* Ti4CrC4 (I4/m), j: 0.3, double counting: fixed, bands: pbesol, kelvin: 600: PBEsol+DMFT at 600 K with J = 0.3 eV and a fixed double counting, paramagnetic paramagnet's gap by DMFT 0.0 eV, mass enhancement by DMFT 1.30, electronic heat capacity coefficient γ by DMFT, per formula unit 16.9 mJ/(mol K²), paramagnet's largest lasting local moment along one axis by DMFT 0.50 μB, largest instantaneous local moment along one axis by DMFT 1.83 μB
* Fe2B7 (Pbam, No. 55): PBEsol+DMFT at 600 K with a fixed double counting, paramagnetic paramagnet's gap by DMFT 0.0 eV, mass enhancement by DMFT 1.52, electronic heat capacity coefficient γ by DMFT, per formula unit 18.7 mJ/(mol K²), largest instantaneous local moment along one axis by DMFT 1.74 μB, paramagnet's largest lasting local moment along one axis by DMFT 0.40 μB
* pentatitanium trisilicide (P6_3/mcm, No. 193): r2SCAN+DMFT at 600 K with a fixed double counting, paramagnetic paramagnet's gap by DMFT 0.0 eV, mass enhancement by DMFT 1.18; vs measured: band gap 0 eV (metallic, no gap)
* Fe3P (I-4): r2SCAN+DMFT at 600 K with a fixed double counting, paramagnetic paramagnet's gap by DMFT 0.0 eV, largest instantaneous local moment along one axis by DMFT 2.11 μB, paramagnet's largest lasting local moment along one axis by DMFT 1.25 μB